DFT results

SnSSe [C2/m], sheet, 2-layer slab by HSE06@PBE → ionization potential (IP) 6.55 eV
In2O3 [C2/c], (001) face, thickness t = 5.3 Å by HSE06@PBE → ionization potential (IP) 8.08 eV; vs measured: In2O3 (Ia-3): ionisation energy 8.15 eV
GaB2N3 [Imm2], (100) face, thickness t = 8.2 Å by HSE06@PBE → ionization potential (IP) 6.72 eV
PbI2 [P63mc], sheet, 1 layer by PBE+D3(BJ) → ionization potential (IP) 6.33 eV
alpha-Ga2O3 [R-3c], (0001) face, thickness t = 9.0 Å by optB86b-vdW → ionization potential (IP) 7.14 eV
LaSO [Cmce], (110) face, thickness t = 10.9 Å by DFT-PBE → ionization potential (IP) 3.70 eV
NiAs-type MgTe, (10-10) face, thickness t = 7.2 Å by DFT-HSE06 → ionization potential (IP) 6.11 eV
1T-HfS2, sheet, 2-layer slab by PBE+D3(BJ) → ionization potential (IP) 6.31 eV
In4Te2SeS [Cm], sheet, 1L by DFT-r2SCAN (remark: doubtful) → ionization potential (IP) 5.51 eV
MgSiO3, (001) film, approximately 7 Å thick, with Se on the outermost O sites by WC → ionization potential (IP) 4.93 eV
CdHgSTe [R3m], (11-20) face, thickness t = 4.4 Å by DFT-PBEsol → ionization potential (IP) 5.45 eV
GeSiO4 [P2/c], (001) face, thickness t = 7.0 Å by HSE06@PBE → ionization potential (IP) 8.53 eV
SnGeO4 [I-4m2], (100) face, thickness t = 3.9 Å by AM05 → ionization potential (IP) 7.37 eV
GaPO4 [I-4], (100) face, thickness t = 4.9 Å by DFT-PBEsol → ionization potential (IP) 8.23 eV
C [Fd-3m], (111) face, 12.4 Å layer with hydrogen surface passivation by DFT-PBEsol → ionization potential (IP) 3.32 eV
ZrSiO4 [F-43m], (110) face, thickness t = 5.8 Å by DFT-PBE → ionization potential (IP) 5.29 eV